Calculated properties

RbK₂Cu₃As₂ (R3̄m) / DFT (LDA) (remark: doubtful) / mean electronic dielectric constant ε$_∞$: 8.676 / mean long-wavelength refractive index: 2.946
monoclinic BeHgMg$_2$Te$_6$Zn$_2$ (C2, No. 5) / DFT-PBEsol (remark: doubtful) / mean electronic dielectric constant ε$_∞$: 8.291 / mean long-wavelength refractive index: 2.879
rhombohedral Lu$_3$InS$_6$ (lutetium indium sulfide) (R3, No. 146) / r2SCAN+D3(BJ) / mean electronic dielectric constant ε$_∞$: 6.271 / mean long-wavelength refractive index: 2.504 / birefringence Δn (n$_e$ − n$_o$): -0.017
rhombohedral GeI$_6$Na$_2$Sn (R3, No. 146) / DFT-PBEsol (remark: doubtful) / mean electronic dielectric constant ε$_∞$: 6.971 / mean long-wavelength refractive index: 2.640
AlInNb2O8 (P2) / DFT-PBEsol / mean electronic dielectric constant ε$_∞$: 5.207 / mean long-wavelength refractive index: 2.282
monoclinic Li$_2$SbTe$_4$Y (P2/m, No. 10) / DFT-PBEsol (remark: doubtful) / mean electronic dielectric constant ε$_∞$: 13.35 / mean long-wavelength refractive index: 3.654
CdBr3 (C2) / DFT-PBEsol / mean electronic dielectric constant ε$_∞$: 3.745 / mean long-wavelength refractive index: 1.935
orthorhombic LiNOZr (Pmmn, No. 59), on the lattice of LiTiNO / DFT-PBEsol (remark: doubtful) / mean electronic dielectric constant ε$_∞$: 7.318 / mean long-wavelength refractive index: 2.705